crystal, symmetry, system, theory, remark, result
MgHf2Ir3(110) slab, P4/mmm, film thickness 6.7 Å, PBEsol, doubtful, N(E) within ~0.2 eV of E_F 0.574 states/eV per atom
Ir7Rh2(11-20) slab, P-31m, film thickness 9.4 Å, vdW-DF2, -, N(E) within ~0.2 eV of E_F 1.211 states/eV per atom
L12 Pd3Sn, Pm-3m, "Fe substituting for Pd, 1 in 24", PBEsol, "doubtful: the moment doesn't fit the electron count, so bands are partly filled on this k-mesh", net spin magnetic moment per cell 3.111 μ_B; largest local magnetic moment (spin contribution) 2.968 μ_B
Cu2HgIn2S5, Cm, -, HISS, -, calculated min. direct gap 1.216 eV; hole eff. mass (directional harmonic avg.) 0.445 mₑ
delta-tungsten mononitride, -, "substitutional strontium impurity at the tungsten site (SrW), 1 of 18 replaced", HISS, -, N(E) within ~0.4 eV of E_F 0.273 states/eV per atom
Si5C3, P3m1, "neutral carbon on the silicon site (CSi) (site 5 of 5), Si-rich limit, 32-atom supercell", HSE06, doubtful: it includes the strain energy of another functional's geometry, E_f 3.74 eV
ScTa2Ga4(101) slab, I4/mmm, film thickness 4.2 Å, PBEsol, -, specific surface energy 1.71 J/m^2
Ba5Mg, C2/m, -, SOGGA, -, N(E) within ~0.2 eV of E_F 1.582 states/eV per atom
molybdenum diphosphide (MoP2), Cmc2_1, "substitutional antimony impurity at the molybdenum site (SbMo), 1 of 12 replaced", HSE06, -, N(E) within ~0.4 eV of E_F 0.161 states/eV per atom
La2SeSTe4, -, "neutral selenium vacancy defect (VSe) in a sheet, simulation box of 32 atoms", r2SCAN, -, N(E) within ~0.4 eV of E_F 0.231 states/eV per atom
inverse Heusler Fe2CoSi, F-43m, -, PBEsol, -, atomic volume 10.6 A^3/atom
Pd4Zn2GaSn, P4/mmm, "neutral gallium on the zinc site (GaZn) (14-fold site), simulation box of 32 atoms", PBEsol, "doubtful: the average over energy may be far from the value at the Fermi level itself, and can even change the other way", N(E) within ~0.4 eV of E_F 0.394 states/eV per atom
PdAuBi6, R-3, -, r2SCAN, -, calculated VBM–CBM gap 0.00 eV
SrMg2H6(10-11) slab, P-31m, film thickness 10.0 Å, r2SCAN, -, calculated min. direct gap 3.529 eV
Ti2TaNi(110) slab, P4/mmm, film thickness 8.4 Å, r2SCAN, -, mean nearest-neighbor separation 2.519 Å; slab thickness between the outermost nuclei 6.320 Å; smallest interatomic separation 2.408 Å
VGeSb, -, "(100)-cut slab, ~7 Å thick, indexed on the ordered crystal's axes, outermost V replaced by Nb", HSE06, -, net magnetic moment μ 0.31 μ_B/atom
RaCd2As2, P-3m1, "substitutional silicon impurity at the arsenic site (SiAs), 25% Si doping", r2SCAN, -, a 4.546 Å; cell parameter along the c axis 8.042 Å; average nearest-neighbor distance at the 4-coordinate dopant site 2.726 Å; relative change in volume per atom -0.179 %
ordered GeS0.5Se0.5, Pmc2_1, "ultrathin sheet, number of layers: 2", rev-vdW-DF2, -, mean nearest-neighbor separation 2.480 Å; vertical distance between the top and bottom atoms 7.998 Å; average interlayer spacing 5.371 Å
SrPtCuAs2, P4/nmm, -, PBEsol, -, atomic volume 19.0 A^3/atom
Mg2MnO3, C2/m, "substitutional calcium impurity at the magnesium site (CaMg), 1 of 8 replaced", PBEsol+DMFT, -, largest local d moment surviving at long times in the paramagnet 4.852 μ_B; largest instantaneous d-electron local moment 4.867 μ_B
LaAuBi2, P4/nmm, "Ba substituting for La, 1 in 8", SOGGA, -, N(E) within ~0.4 eV of E_F 0.447 states/eV per atom
ordered Cd0.5Hg0.5Te, P3m1, "substitutional antimony impurity at the mercury site (SbHg), 1 of 9 replaced", r2SCAN, doubtful, substitution energy 1.65 eV
Bi3As5Te6, Pm, -, PET-OMat-S+D3(BJ) (machine-learned potential), -, atomic volume 28.5 A^3/atom
Sr2TiPtO6(100) slab, I4/m, film thickness 5.5 Å, PBEsol, -, CBM depth below vacuum 4.23 eV
Ni2CuSn4(0001) slab, R-3m, film thickness 8.6 Å, HSE12s, doubtful: it includes the strain energy of another functional's geometry, specific surface energy 0.95 J/m^2
RaZnPF(101) slab, P4/nmm, film thickness 7.6 Å, HSE06, -, calculated min. direct gap 1.812 eV
iron(II) carbodiimide (FeCN2), P6_3/mmc, "(11-20) surface plane, film thickness 6.1 Å", r2SCAN, not the ground state; doubtful, ionisation energy 4.28 eV
Ca2PdAl3(10-10) slab, P6_3/mmc, film thickness 4.8 Å, HSE06, doubtful: it includes the strain energy of another functional's geometry, specific surface energy 0.89 J/m^2
SrMgInAl2, Imm2, -, PBEsol, -, N(E) within ~0.4 eV of E_F 0.286 states/eV per atom
La2MnRh4B4, C2/m, -, r2SCAN, -, atomic volume 14.2 A^3/atom
Y2Pd6PS7, R3, distant dopant pair, r2SCAN, -, N(E) within ~0.4 eV of E_F 0.236 states/eV per atom
IrAsTe(100) slab, Pmn2_1, film thickness 13.8 Å, PBEsol, -, electron work function 4.87 eV